First-principles data

La2PdAuZn4 in Amm2 by r2SCAN meta-GGA -> occupation n_5d per La atom 2.7, barycentre of the filled part of the La 5d band referenced to the Fermi energy -2.41 eV, occupation n_4f per La atom 0.2, barycentre of the filled part of the La 4f band referenced to the Fermi energy -1.74 eV, occupation n_4d per Pd atom 9.4, barycentre of the filled part of the Pd 4d band referenced to the Fermi energy -3.23 eV
La<sub>2</sub>Ni<sub>2</sub>Al in P4/mbm by r2SCAN meta-GGA -> occupation n_3p per Al atom 2.1, barycentre of the filled part of the Al 3p band referenced to the Fermi energy -1.93 eV
PtCu<sub>7</sub>Zn<sub>4</sub> in P-1 by r2SCAN meta-GGA -> occupation n_5d per Pt atom 9.3, barycentre of the filled part of the Pt 5d band referenced to the Fermi energy -3.52 eV, occupation n_3d per Cu atom 9.8, barycentre of the filled part of the Cu 3d band referenced to the Fermi energy -3.15 eV, occupation n_3d per Zn atom 10, barycentre of the filled part of the Zn 3d band referenced to the Fermi energy -7.80 eV
Zr<sub>2</sub>AsN in P6<sub>3</sub>/mmc by r2SCAN meta-GGA -> occupation n_4d per Zr atom 2.8, barycentre of the filled part of the Zr 4d band referenced to the Fermi energy -3.20 eV, occupation n_4s per As atom 1.5, barycentre of the filled part of the As 4s band referenced to the Fermi energy -11.39 eV, occupation n_4p per As atom 3.8, barycentre of the filled part of the As 4p band referenced to the Fermi energy -3.30 eV
MgInGaSn in F-43m by r2SCAN meta-GGA -> occupation n_5s per In atom 1.5, barycentre of the filled part of the In 5s band referenced to the Fermi energy -4.76 eV, occupation n_5p per In atom 2.0, barycentre of the filled part of the In 5p band referenced to the Fermi energy -3.65 eV, occupation n_4s per Ga atom 1.5, barycentre of the filled part of the Ga 4s band referenced to the Fermi energy -5.00 eV
Zr<sub>4</sub>Co<sub>2</sub>Ga<sub>5</sub> in P2/m by r2SCAN meta-GGA -> occupation n_4d per Zr atom 3.1, barycentre of the filled part of the Zr 4d band referenced to the Fermi energy -2.17 eV, occupation n_3d per Co atom 7.8, barycentre of the filled part of the Co 3d band referenced to the Fermi energy -2.14 eV, occupation n_4s per Ga atom 1.1, barycentre of the filled part of the Ga 4s band referenced to the Fermi energy -6.57 eV
Ti3Sn7O20 in Cmmm by r2SCAN meta-GGA -> occupation n_3d per Ti atom 1.9, occupied Ti 3d band center relative to the valence band maximum -3.39 eV, occupation n_5s per Sn atom 0.6, occupied Sn 5s band center relative to the valence band maximum -6.72 eV, occupation n_5p per Sn atom 0.8, occupied Sn 5p band center relative to the valence band maximum -4.14 eV
Sr<sub>2</sub>Pd<sub>6</sub>As<sub>5</sub> in I4/mmm by r2SCAN meta-GGA -> occupation n_4d per Pd atom 9.3, barycentre of the filled part of the Pd 4d band referenced to the Fermi energy -3.20 eV, occupation n_4s per As atom 1.7, barycentre of the filled part of the As 4s band referenced to the Fermi energy -11.65 eV, occupation n_4p per As atom 3.7, barycentre of the filled part of the As 4p band referenced to the Fermi energy -4.00 eV
Ba<sub>3</sub>Zn<sub>3</sub>Si<sub>2</sub> in Cmcm by r2SCAN meta-GGA -> occupation n_5p per Ba atom 6.0, barycentre of the filled part of the Ba 5p band referenced to the Fermi energy -13.86 eV, occupation n_3d per Zn atom 10, barycentre of the filled part of the Zn 3d band referenced to the Fermi energy -7.29 eV, occupation n_3p per Si atom 4.2, barycentre of the filled part of the Si 3p band referenced to the Fermi energy -1.80 eV
CuAsOSe in P2<sub>1</sub> by r2SCAN meta-GGA -> occupation n_2p per O atom 4.7, occupied O 2p band center relative to the valence band maximum -5.14 eV, occupation n_4p per Se atom 4.6, occupied Se 4p band center relative to the valence band maximum -3.67 eV
Cs2AgBiBr6 in Fm-3m by r²SCAN+rVV10 -> occupation n_5p per Cs atom 6.0, occupied Cs 5p band center relative to the valence band maximum -7.85 eV, occupation n_4d per Ag atom 9.9, occupied Ag 4d band center relative to the valence band maximum -2.87 eV, occupation n_6s per Bi atom 2.0, occupied Bi 6s band center relative to the valence band maximum -10.22 eV
Cu<sub>2</sub>MgF<sub>6</sub> in Pnnm by r²SCAN+U -> occupation n_3d per Cu atom 9.1, occupied Cu 3d band center relative to the valence band maximum -2.72 eV, occupation n_2p per F atom 5.8, occupied F 2p band center relative to the valence band maximum -2.94 eV